crystal & symmetry & system & theory & remark & gallium-69 contact hyperfine constant [MHz] & ⁶⁹Ga anisotropic hyperfine parameter b (A∥ = a + 2b) [MHz] \\
\hline
wurtzite GaN & P63mc & As on N's site next to Fe on Ga's site, charge +2, spin 5/2, about Cs symmetry, nucleus: Ga with 3 N at 1.89 to 1.90 Å and 1 As at 2.42 Å, 4.0 Å from the atom with the most spin, mean of 2 alike & r2SCAN on HSE06 geometries & a state with opposed spins is lower; not HSE06's ground state; not a gapped ground state in this method; the isotropic part lacks core polarization; in a test radical the isotropic part was over 25% off the all-electron value & -12.7 & 3.03 \\
beta-Ga2O3 & C2/m & Be on Ga's site next to a vacancy of O, charge 0, spin 1/2, on the Ga site with 4 O at a mean 1.84 Å and the O site with 3 Ga at a mean 1.91 Å, about Cs symmetry, nucleus: Ga with 6 O at 1.93 to 2.12 Å, 3.08 Å from the atom with the most spin, mean of 2 alike & PBEsol on HSE06 geometries & this charge is never the stable one; the isotropic part lacks core polarization & 73.9 & 0.63 \\